Within r2SCAN, Pa2Co6C [Fm-3m] is found to have an atomic volume of 12.5 Å³/atom.
Y6PtIn2 [#189] was studied in r2SCAN, where its atomic volume equals 28.3 Å³/atom.